Simulation summary

Task: estimate the r²SCAN+rVV10 result for Ag2AlBSe4 in I-4.
Answer: bulk modulus 70 GPa

Task: estimate the hybrid DFT (HSE06) result for Hf3SiO8 in I-42m.
Answer: volume 10.6 Å³ per atom